Simulation summary

DFT-r2SCAN run on cubic ordered AlSb0.125As0.875 (space group No. 216), Rh_Al, site 16e of an ordered alloy, neighbours 3×As and 1×Sb, ⟨d⟩ = 2.49 Å finished: Bader charge of the Rh atom in charge state +2 = -0.14 e, Bader charge of the Rh atom in charge state +1 = -0.14 e, Bader charge of the Rh atom in charge state -1 = -0.22 e
DFT-r2SCAN run on rhombohedral ordered PbZr0.5Ti0.5O3 (space group No. 160), Rh_Zr (remark: this charge state isn't settled) finished: Bader charge of the Rh atom in charge state +5 = 1.91 e